formula; space group; method; result
rhombohedral AsGaIn4Sb4; R3m, no. 160; PET-OMAD-S (machine-learned potential); "single-crystal elastic constant C44 18.78 GPa; ν_H 0.302; estimated Vickers hardness (empirical correlation) 2.989 GPa; isotropic aggregate V_P 3.528 km/s; S-wave velocity of the polycrystalline material 1.877 km/s; Debye temperature (elastic) 196.2 K"
LuBiO2; R-3m; SevenNet-l3i5 (machine-learned potential); "single-crystal elastic constant C44 12.27 GPa; ν_H 0.355"
rhombohedral Cr2Hf5N3; R-3m, no. 166; PET-OMat-S (machine-learned potential); "single-crystal elastic constant C44 67.73 GPa; ν_H 0.276; isotropic aggregate V_P 4.701 km/s; S-wave velocity of the polycrystalline material 2.615 km/s; Debye temperature (elastic) 353.6 K"
NaCuC2; P4/mmm; SevenNet-0 (machine-learned potential); "single-crystal elastic constant C44 3.31 GPa; ν_H 0.300"